r²SCAN+D4 run on alpha-ZrNI finished: ρ = 5.22 g/cm3, E_compound − E_competing phases = -131 meV atom⁻¹ [measured: density 5.31 g/cm³ (FeOCl type, X-ray density, X-ray powder diffraction)]